DFT results

Compound & Space group & Theory & Frequency of the lowest Γ-point optical mode (negative values denote imaginary frequencies) [cm^-1] \\
\hline
Cu₃PSSe₃ & Cm, monoclinic & r2SCAN & 57.41 \\